Calculated properties

reaction IrCp(CO)* → Ir(CO)* + (Cp)* on Ir(100) by RPBE//rev-vdW-DF2 (remark: an adsorbate's ring lies on the surface, and has nearly left its metal) => activation barrier from the adsorbed reactant 0.90 eV
reaction Rh(EtCp)(chd)* → Rh(cyclo[CH2CHCHCHCHCH])(EtCp)* + H* on Rh(111) precovered with 10.2 H per nm², 1.57 nm² cell, chd: 1,3-cyclohexadiene by RPBE//rev-vdW-DF2 (remark: the reactant is unbound in this method, so this means little) => activation barrier from the adsorbed reactant 0.87 eV